Simulation summary

| formula | symmetry | case | functional | remark | result | experimental value |
|---|---|---|---|---|---|---|
| Nb2Mo2Co3 | P3m1 | - | PBEsol | - | average volume per atom 14 Å3/atom | - |
| TlAsTe2 | R3m, rhombohedral | neutral arsenic-on-tellurium antisite defect (site 1 of 2), 28-atom cell | PBEsol | - | computed energy of the lowest unoccupied state relative to the highest occupied state 0.000 eV; computed widest gap in the density of states around E_F 0.396 eV | undoped TlAsTe2 (amorphous): optical gap = 0.62 eV (300 K) |
| ordered Sn0.375Si0.625 | I-42m, tetragonal | - | r2SCAN | - | length of lattice vector a 5.868 angstrom; length of lattice vector c 11.72 angstrom | - |
| CaY6Se8 | Fm-3m, cubic | neutral boron interstitial defect, 60-atom cell, from the pure elements | PBEsol | doubtful | defect formation energy 2.3 eV | - |